DFT results

According to r2SCAN+U, Ba16Co15RhO48 (space group P-1) has a ΔHf of -1.96 eV/atom. At the a search for surface states (r2SCAN+rVV10) level, In2AlP3 (space group I-4m2) (remark: may differ on a face or cut of like energy) shows a theoretical in-gap extent of unoccupied surface states below the bulk CBM of 0.37 eV, a theoretical intrusion of filled surface bands into the bulk gap of 0.00 eV and a theoretical portion of the bandgap spanned by surface states of 0.37 eV.